Calculated properties

According to harmonic transition-state theory on RPBE//rev-vdW-DF2, the reaction Rh(CH2CHCHCH2)(Cp)* → Rh(CH2CHCHCH)(Cp)* + H* on Rh(111) (remark: an adsorbate's ring lies on the surface, and has nearly left its metal; DFT didn't follow the whole path) has a log₁₀ of the forward rate constant k_f (s⁻¹) at 200 °C of 4.3, a log₁₀ of the forward rate constant k_f (s⁻¹) at 300 °C of 5.7 and a log₁₀ of the forward rate constant k_f (s⁻¹) at 400 °C of 6.7.
According to harmonic transition-state theory on optB88-vdW//rev-vdW-DF2, the dissociation of adsorbed CH₃CH(CH₃)OH into adsorbed CH₃CH(CH₂)OH and H on CO-precovered Ru(0001) (9.8 CO per nm²) (1.02 nm² of surface per periodic cell) (remark: the same calculation in rev-vdW-DF2 missed its lab check on clean surfaces' barriers; may be too fast, as any rise to the separated fragments isn't counted) has a log₁₀ of the forward rate constant k_f (s⁻¹) at 200 °C of 1.4, a log₁₀ of the forward rate constant k_f (s⁻¹) at 300 °C of 3.3 and a log₁₀ of the forward rate constant k_f (s⁻¹) at 400 °C of 4.6.